Calculated properties

[r²SCAN+rVV10] hydrogen-terminated silicon (100)-(2×1) with one hydrogen atom at each end of every dimer, band of the bend of CH bonded to two C (mixed with the C-O stretch of O bonded to C and Ir; the higher in wavenumber of 2 such; 2 modes per cell) at the reacting site after the step Si-H* + Ir(acac)3 → Si-Ir(acac)2* + Hacac, A_cell = 1.2 nm² (remark: not checked against measurements; the product may have lower forms): infrared intensity (per cell, field normal to the surface) = 0.2 km/mol
[DFT-PBEsol] alpha-cristobalite SiO2 (101) surface carrying 4.9 × 10¹⁴ single silanols/cm², band of the bend of CH bonded to two C and Mg (the 4th highest in wavenumber of 4 such; 3 modes per cell) at the reacting site after the step O-SiMe3* + MgCp2 → O-Mg(C5H5)* + Si(C5H5)Me3 (earlier: SiMe3(NMe2) binds at O-H and loses NMe2 as HNMe2), A_cell = 1.6 nm² (remark: not checked against measurements; the product may have lower forms): infrared intensity (per cell, field normal to the surface) = 200 km/mol
[rev-vdW-DF2] (0001) face of beta-Si3N4 carrying 6.0 NH2 sites and 6.0 NH sites per nm², band of the rock of NH2 bonded to Si (mixed with the twist of NH2 bonded to Hf and Si; the higher in wavenumber of 2 such; one mode per cell) at the reacting site after the step N-H* + N-Hf(NH2)3* → (N)2Hf(NH2)2* + NH3 (earlier: HfCl4 binds at N-H and loses Cl as HCl, then NH3 replaces the grafted group's Cl with NH2, releasing HCl (three times)), A_cell = 1.5 nm² (remark: not checked against measurements; the product may have lower forms): infrared intensity (per cell, field normal to the surface) = 0.5 km/mol